DFT results

LDA gives the (110) surface of BeSiSb2 (I-42d) (10.2 Å film) an electron affinity χ of 4.70 eV.